DFT results

At the HSE06 + transition-state theory with a kT/h prefactor level, a regular Al-O bond near the interface of Al2O3 on As-terminated In0.5Ga0.5As(001) (1.0 Å into the amorphous Al2O3 from interface 1, the upper As-terminated (001) face of In0.5Ga0.5As against Al2O3, total charge 0, reaction: Al-O + HF → Al-F + H-O) (remark: one path at one site in one model; the bonds that change differ from those named; not checked against measurements) shows a log10 of the zero-point-corrected forward rate per second (at 125 °C) of -0.4, a log10 of the zero-point-corrected forward rate per second (at 400 °C) of 5.3, a log10 of the zero-point-corrected reverse rate per second (at 125 °C) of 4.2 and a log10 of the zero-point-corrected reverse rate per second (at 400 °C) of 8.0.
At the RPBE//rev-vdW-DF2 level, tmeda adsorbed on Co(0001) (tmeda: tetramethylethylenediamine) (remark: the same calculation in rev-vdW-DF2 missed its lab check) shows an adsorption energy (negative if bound) of 0.56 eV and a formation energy (against CH4(g), NH3(g) and H2(g)) of 7.72 eV.
According to HSE06 ΔSCF on r2SCAN geometries, the O atom (of those within 4 Å) whose 1s level changes most at interstitial H (charge -1) in amorphous Ga-Zn oxide (Ga:Zn = 1:5) (remark: not checked against measurements; a learned potential made the glass; some sites include a lasting rearrangement of the glass; most sites probably have a lower form) has a scatter (1σ) of the core-level O 1s binding-energy shift (over 8 sites) of 0.60 eV.
At the r2SCAN ΔSCF on r2SCAN+rVV10 geometries level, a Hf atom (in Br3Hf; bonded to 3 Br, and to Cl of the surface) of reacted HfBr4 (split into Br3ClHf (with Cl from the slab, with no bond to the surface) and Br (on Si)) on Si(100)-(2×1) with two Cl atoms per dimer, one at each end (surface coverage 0.85 nm⁻²) (remark: not checked against measurements; other products may be lower; less sure for a transition metal in a compound) shows a core-level Hf 4f7/2 binding-energy shift (relative to Hf bonded to 4 Br in gaseous HfBr4) of -0.97 eV, an initial-state part of the Hf 4f7/2 shift (relative to Hf bonded to 4 Br in gaseous HfBr4) of -0.05 eV and a final-state (screening) part of the Hf 4f7/2 shift (relative to Hf bonded to 4 Br in gaseous HfBr4) of -0.92 eV.
At the a collision-limit estimate on ωB97M-V//PBE0-D3(BJ) level, the gas-phase reaction Ti(NMe2)3(StBu) → Ti(NMe2)3 + StBu (remark: not checked against measurements; unsure, as CCSD(T) disagrees) shows a log10 of an upper bound on the high-pressure rate constant in s⁻¹ (200 °C) of -15.4, a log10 of an upper bound on the high-pressure rate constant in s⁻¹ (300 °C) of -9.2 and a log10 of an upper bound on the high-pressure rate constant in s⁻¹ (400 °C) of -4.9.
At the rev-vdW-DF2 level, CCHCHCHCHC* → CHCHCHC* + CHC* on Si-terminated C54-TiSi2(111) (remark: not checked against measurements; the surface itself rearranges) shows a reaction energy (each species adsorbed separately) of 0.27 eV.
At the r2SCAN+rVV10 on rescaled rev-vdW-DF2 geometries level, one Si dopant at a first-layer W lattice site of the W(100) slab (remark: the same calculation in rev-vdW-DF2 missed its lab check on pure metals) shows a substitution energy (Si taken from solid Si, W returned to solid W) of -1.68 eV and a segregation energy (from the like site 4.6 Å deep, negative if this site is favored) of -2.59 eV.
At the r²SCAN level, an In atom (bonded to 5 O; to 6 O without the defect; 2.96 Å from the defect) at interstitial H (charge +1; as a hydroxyl; nearest metals Zn at 2.3 Å, Zn at 2.6 Å, Zn at 2.7 Å, In at 2.8 Å and In at 2.8 Å) in amorphous multicomponent oxide with In, Ga and Zn cations in a mole ratio of 4:2:3 (remark: not checked against measurements; a learned potential made the glass; without the cell's charged background, about 0.2 eV higher per unit of positive charge; with the core hole its sign may differ) shows an initial-state In 1s binding-energy shift (relative to its element's mean in the defect-free film) of 0.45 eV and an initial-state In 1s binding-energy shift (relative to the same atom without the defect) of 0.06 eV.
At the r2SCAN+rVV10 level, a single Au adatom on TiN(111), with a full layer of NH in the places of the next N (remark: an idealized termination) shows a distance to the nearest H atom (at the easiest hop's saddle) of 2.07 Å, a height above the clean surface's outermost atom (at the easiest hop's saddle) of 1.71 Å, a Bader charge (at the easiest hop's saddle) of -0.56 e and a magnitude of its Hirshfeld spin moment (at the easiest hop's saddle) of 0.00 μB.
At the r2SCAN on r2SCAN+rVV10 geometries level, an O atom (in C2H5O; bonded to C, and to Si of the surface) of reacted MeCHO (turned into C2H5O (with H from the slab, on Si)) on Si0.5Ge0.5(100)-(2×1), with one H on each dimer atom (coverage 0.82 per nm²) (remark: one random arrangement of the alloy; other products may be lower) shows a Bader charge of O (ground state) of -1.39 e, a Bader charge of O (with the core hole, counting its charge) of -0.81 e and an adsorbate's gain of Bader electrons with the core hole (which overstates the charge transfer) of 0.22.
According to HSE06 on r2SCAN geometries, a Zn atom (bonded to 4 O; 2.54 Å from the defect) at an O vacancy holding two H (charge +2; as one H on metal and a hydroxyl; the missing O was bonded to 2 In and 2 Zn; nearest metals Zn at 1.8 Å, Zn at 2.3 Å, In at 2.5 Å, In at 2.6 Å and Zn at 2.8 Å) in indium zinc oxide (amorphous, 1 In per 3 Zn) (remark: such values missed their lab check; a learned potential made the glass) has a quadrupole coupling C_Q of ⁶⁷Zn of 23.8 MHz.
At the rev-vdW-DF2 level, an ordered monolayer of the amine C18H39N (R-NH2 → RNH2*, R = octadecyl) on bare (001) surface of the monoclinic polymorph of WO3 (Γ = 3.69 molecules nm⁻², 2/cell) (remark: this kind of calculation missed its lab check; such tilts were far too large) shows a mean tilt of the tails from the surface normal of 49.5 degrees.